Computed values

| Crystal | Space group | Case | Theory | Remark | Result |
|---|---|---|---|---|---|
| Y4P2Te3 | No. 187 | - | MACE-MPA-0 (machine-learned potential) | without LO-TO splitting | top optical phonon 209 cm-1 |
| MgCdZnO3 | No. 156 | ε_biax = +0.5% in the (0001) plane | MACE-MPA-0 (machine-learned potential) | - | lowest optical phonon at the zone centre (negative if imaginary) 32.37 cm⁻¹ |
| Sb7GaP4As4 | No. 25 | same cell size and shape as In7GaP4As4 | DFT (PBE) | - | mean distance to the nearest neighbour 2.567 Å; mean distance from the Sb site to its 4 nearest neighbours 2.756 Å |
| rocksaline MgMoN2 | - | - | HSE06 hybrid DFT | - | calculated band gap 1.6 eV |